Computed values

At the r2SCAN+rVV10 level, tricarbonyl(1,3-cyclohexadiene)ruthenium adsorbed on amorphous HfO2 with 6.7 OH per nm² (undissociated, 0.84 molecules/nm²) (remark: one small patch, and a learned potential made the glass) shows a shortest bond from adsorbate C to surface Hf of 3.15 Å, a shortest hydrogen bond (O-H···O, from the surface's H to the acceptor) of 2.18 Å and a largest change in Ru-C bond length on adsorption of 0.025 Å.